First-principles data

* monoclinic zirconia, pair made of Sc at the Zr position and Ta at the Zr position (Sc_Zr–Ta_Zr), charge -1, spin 1/2, about C1 symmetry, nucleus: Zr with 7 O at 2.06 to 2.26 Å, 3.47 Å from the atom with the most spin: PBEsol on HSE06 geometries (remark: hardly checked against measurements for such a metal; the isotropic part lacks core polarization) axial hyperfine parameter b of ⁹¹Zr (defined by A∥ = a + 2b) -1.17 MHz
* HZO (HfZrO4) in #7, pair made of F at the O position and Mg at the Hf position (F_O–Mg_Hf), polar orthorhombic phase, Hf and Zr in alternate (001) planes, charge 0, spin 1/2, on the O site with 1 Hf and 2 Zr at a mean 2.11 Å, about C1 symmetry, nucleus: Zr with 7 O at 2.01 to 2.27 Å, 2.27 Å from the atom with the most spin: PBEsol on HSE06 geometries (remark: this charge is never the stable one; the isotropic part lacks core polarization) axial hyperfine parameter b of ⁹¹Zr (defined by A∥ = a + 2b) 0.35 MHz